Within WC, HfZr2Ti3N6 [C2/m] is found to have an electronic density of states near the Fermi level (within about 0.4 eV) of 0.395 states/eV per atom.

Within HSE06, ZrPd₃ [Pm3̄m, cubic] (on the lattice of TiPd3) (remark: without LO-TO splitting) is found to have an ω_max(Γ) of 241 cm⁻¹.

Within rVV10, Hf₂VS₂Se₃Te [Cm, monoclinic] is found to have a net magnetic moment μ of 0.1 μB/atom.

Within r2SCAN, CuGa2AsSe2 [I-4m2] is found to have a cell volume per atom of 22 Å^3/atom.